Q: What does DD-PBE0 on HSE06 geometries give for interstitial hydrogen adjacent to gallium-site iron in β-Ga2O3 (charge 0, spin 2, on the Ga site with 6 O at a mean 2.00 Å, about C1 symmetry, nucleus: Ga with 4 O at 1.81 to 1.86 Å, 3.38 Å from the atom with the most spin) (remark: the isotropic part lacks core polarization)?
A: The Fermi contact term for ⁶⁹Ga is 9.28 MHz and the axial hyperfine coupling constant b of ⁶⁹Ga (with A∥ = a + 2b) is 0.67 MHz.

Task: estimate the PBEsol on HSE06 geometries result for gallium-site ruthenium in wurtzite GaN in P6_3mc, hexagonal (charge 0, spin 1/2, about Cs symmetry, nucleus: Ga with 4 N at 1.94 to 1.96 Å, 3.11 Å from the atom with the most spin, mean of 2 alike) (remark: the isotropic part lacks core polarization).
Answer: Fermi contact term for ⁶⁹Ga -10.3 MHz and axial hyperfine coupling constant b of ⁶⁹Ga (with A∥ = a + 2b) 1.13 MHz